Calculated properties

Q: What does OFR2 give for La2Ni3ZnSb4 [P-4m2] (+1% uniaxial strain along [110]) (remark: doubtful: the average over energy may be far from the value at the Fermi level itself, and can even change the other way)?
A: The density of electronic states g(E) within roughly 0.2 eV on either side of the Fermi level is 0.396 states/eV per atom.